Computed values

crystal  case  functional  remark  result
clean Si0.5Ge0.5(100)-p(2×2) with buckled dimers  O atom (bonded to C, and to Si of the surface) of intact adsorbed acetic acid, adsorbed at a surface density of 0.82 × 10¹⁴ per cm²  r²SCAN+rVV10  one random arrangement of the alloy  bond length O-C 1.26 Å; bond length O-Si (to the surface) 1.81 Å; height above the adsorbate-free surface's top heavy atom 0.9 Å
bare a-InGaZnO4  F atom (bonded to Ga of the surface; F-surface Ga 1.86 Å) of reacted NF3 (split into NO (with O from the slab, on O), F (on In and Zn) and 2 × F (on Ga)), adsorbed at a surface density of 0.86 × 10¹⁴ per cm²  HSE06 ΔSCF on r²SCAN+rVV10 geometries  not checked against measurements; one small patch, and a learned potential made the glass; other products may be lower  core-level F 1s binding-energy shift (relative to F bonded to N in gaseous NF3) -4.73 eV
4H-SiC  P_Si–F_i center, 4H polytype, charge 0, on the Si site with 4 C at 1.88 to 1.89 Å, atom: C with 1 P at 1.85 Å, 3 Si at 1.87 to 1.98 Å and 1 F at 2.24 Å, 1.8 Å from the defect  PBEsol ΔSCF on r²SCAN geometries  such values missed their lab check  core-level C 1s binding-energy shift (relative to the same site in the perfect crystal) 0.52 eV; core-level C 1s binding-energy shift (relative to the mean over C's sites in the perfect crystal) 0.50 eV
gas-phase fragmentation of TaCl4I⁺ to Cl⁺ and neutral TaCl3I  -  ωB97M-V//ωB97X-D3(BJ)  not checked against measurements  dissociation energy at 0 K 7.32 eV
H-covered AlN(000-1)  reaction Ga(C2H5)3(g) + H* → Ga(C2H5)2* + C2H6(g) (exchange with a surface group; the molecule's C atom bonds to the surface group's H atom, and the rest of the molecule stays on the surface) at a surface N atom, H on three top atoms in four, 1.00 nm² cell  RPBE//r²SCAN+rVV10  not checked against measurements  activation barrier (from the adsorbed state) 1.14 eV; transition-state energy (relative to the separated reactants) 1.09 eV; reverse barrier (from the adsorbed products) 1.20 eV
bare Si(100), with buckled dimers (p(2×2))  surface Si atom (bonded to 3 Si, and to C of the adsorbate; 0.4 Å below the adsorbate-free surface's top heavy atom) beside intact adsorbed acetic acid, coverage 0.85 per nm²  HSE06 ΔSCF on r²SCAN+rVV10 geometries  -  core-level Si 2p3/2 binding energy (from the vacuum level of the adsorbate-free surface, calibrated to one measured line) 104.20 eV; core-level Si 2p3/2 binding-energy shift (relative to the substrate's own line) -0.09 eV
In-Ga-Zn oxide (amorphous, 4:2:3 metal atomic ratio)  O atom (bonded to 2 In and 1 Ga at 1.88 to 2.26 Å), quenched structure 6, no defects  r²SCAN with semicore states  such values missed their lab check; a learned potential made the glass  quadrupole coupling C_Q of ¹⁷O 3.41 MHz
rutile-based superlattice of TiO2 and SiO2 layered parallel to the (100) plane  3/1 periodicity in cation planes, lattice fixed at its zero-stress parameters, space group P2/m, directions as in ideal rutile, single domain at T = 0 K  DFT (PBEsol)  the same calculation in r2SCAN+rVV10 missed its lab check; undoped rutile TiO2 comes out much too soft  mean static permittivity 117; static permittivity normal to the layers 49.0; static permittivity along a 49.2; static permittivity along b 55.9; static permittivity along c 245